We ran DFT-r2SCAN on Ti₆MoCo₅ [Immm, #71] and found that its formation energy is -0.3 eV per atom. When YScNpO₆ [P3̄1c, #163] is calculated with r²SCAN+U, the formation energy is -3.5 eV per atom. When RuCuZn₄ [C2/m, #12] is calculated with DFT-r2SCAN, the formation energy is -0.1 eV per atom. We ran DFT-r2SCAN on La₈Sn₅Bi [I4̄, #82] and found that its formation energy is -1.0 eV per atom. We ran DFT-r2SCAN on Dy₆Co₂Ga [Immm, #71] and found that its formation energy is -0.3 eV per atom. When C₁₂H₁₂I₂N₂Zn [C2/c, #15] is calculated with r²SCAN+rVV10, the formation energy is -0.1 eV per atom. When Ba₂Ti₂F₁₁ [P3₂21, #154] is calculated with r²SCAN+U, the formation energy is -3.9 eV per atom. When LaPdGa4 [Cmcm] is calculated with DFT-r2SCAN, the formation energy is -0.6 eV per atom. We ran r²SCAN+rVV10 on Ba₅Bi₅Sb₂ [C2/m, #12] and found that its formation energy is -0.9 eV per atom. We ran DFT-r2SCAN on V₂CuSn [P4/mmm, #123] and found that its formation energy is -0.1 eV per atom. When ScPt₂In [P6₃/mmc, #194] is calculated with DFT-r2SCAN, the formation energy is -0.9 eV per atom. We ran r²SCAN+rVV10 on SrMgSb2 [I4/mmm] and found that its formation energy is -0.9 eV per atom.